First-principles data

Task: estimate the HSE06 result for a V_O complex with 2 N replacing 2 neighboring O, near the a-SiO2/a-InGaZnO4 interface (1.3 Å from interface 1 on the amorphous InGaZnO4 side) (remark: one site in one model; one charge is only metastable; the glass itself may hold the carrier; this method missed its lab check).
Answer: trap energy ET − EV for the 0/-2 transition, with respect to the a-InGaZnO4 valence band 3.46 eV and trap energy ET − EV for the -1/-2 transition, with respect to the a-InGaZnO4 valence band 3.08 eV